Computed values

compound	space group	theory	result
BiTe2	C2/m	r2SCAN+rVV10	layer exfoliation energy 20.0 meV/Å^2
CrOCl	Pmmn	r2SCAN+rVV10	layer exfoliation energy 15.1 meV/Å^2; exfoliation energy without dispersion correction 2.3 meV/Å^2